Computed values

1. TiMnAs (titanium manganese arsenide) in P6̄2m, No. 189: DFT (r2SCAN) (remark: the magnetic order is undecided) maximum atomic magnetic moment μ_max 3.03 μ_B, net magnetization 0.20 T, abs((N_↑ − N_↓)/(N_↑ + N_↓)) at EF 7 %, energy of the lowest non-ferromagnetic order relative to the ferromagnetic state -32 meV per magnetic atom